DFT results

HSE06+D3 gives B2ClBr5 [Pm] (at 4 GPa) a distance from B to its farthest first-shell neighbor of 1.885 Å and a relative volume change of -29.20 %. r²SCAN predicts that Nb<sub>5</sub>B<sub>6</sub> [No. 65] (biaxially strained by -0.8% in the (100) plane) has a distance from B to its farthest first-shell neighbor of 1.892 Å and an out-of-plane strain normal to (100) of 0.441 %. PBEsol predicts that CrB-type MnB (biaxially strained by +3% in the (001) plane) has a distance from B to its farthest first-shell neighbor of 1.795 Å and an out-of-plane strain normal to (001) of -2.017 %. r²SCAN predicts that Sr2PbB3P3O15 [C2] (+1% uniaxial strain along [100]) has a distance from B to its farthest first-shell neighbor of 1.521 Å and an average lateral strain of -0.231 %. PBEsol gives Ga<sub>3</sub>B<sub>5</sub>N<sub>6</sub>Sb<sub>2</sub> [No. 6] (P = 2.5 GPa) a distance from B to its farthest first-shell neighbor of 1.548 Å and a relative volume change of -8.127 %. PBEsol predicts that Fe<sub>3</sub>B [No. 62] (uniaxially strained by +1.5% along [001]) has a distance from B to its farthest first-shell neighbor of 2.513 Å and an average lateral strain of -0.462 %. r²SCAN gives B<sub>7</sub>N<sub>3</sub>P<sub>3</sub>As [No. 44] (uniaxially strained by +1.6% along [001]) a distance from B to its farthest first-shell neighbor of 1.971 Å and an average lateral strain of -0.301 %. r2SCAN+D3(BJ) predicts that GaB<sub>3</sub>N<sub>4</sub> [No. 44] (P = 4 GPa) has a distance from B to its farthest first-shell neighbor of 1.578 Å and a relative volume change of -8.292 %. r²SCAN gives La<sub>2</sub>Fe<sub>2</sub>CoPtB<sub>4</sub> [No. 21] a distance from B to its farthest first-shell neighbor of 2.115 Å. r²SCAN gives K<sub>4</sub>NaLiB<sub>2</sub>P<sub>4</sub> [No. 8] (P = 1 GPa) a distance from B to its farthest first-shell neighbor of 1.765 Å and a relative volume change of -3.896 %. r2SCAN+D3(BJ) gives C<sub>6</sub>H<sub>2</sub>B<sub>2</sub>Cl<sub>2</sub>O<sub>4</sub> [No. 2] (P = 1 GPa) a distance from B to its farthest first-shell neighbor of 1.380 Å. r²SCAN gives CoB [No. 62] (biaxially strained by +1.5% in the (100) plane) a distance from B to its farthest first-shell neighbor of 2.131 Å and an out-of-plane strain normal to (100) of -1.490 %.